First-principles data

4H-SiC (P63mc), F on C's site next to Ti on Si's site, 4H polytype, charge 0, spin 1/2, on the hexagonal site of Si and the quasi-cubic site of C, about Cs symmetry, nucleus: Si with 4 C at 1.87 to 1.90 Å, 3.25 Å from the atom with the most spin, mean of 2 alike by HSE (remark: the isotropic part lacks core polarization) => isotropic ²⁹Si hyperfine coupling a -9.42 MHz, axial ²⁹Si hyperfine coupling b (A∥ = a + 2b) -0.66 MHz
diamond cubic Si (Fd-3m), Au on Si's site next to In on Si's site, charge +1, spin 1/2, about Cs symmetry, nucleus: Si with 3 Si at 2.34 to 2.35 Å and 1 Au at 2.40 Å, with the most spin by HSE (remark: the isotropic part lacks core polarization) => isotropic ²⁹Si hyperfine coupling a -54.6 MHz, axial ²⁹Si hyperfine coupling b (A∥ = a + 2b) -27.9 MHz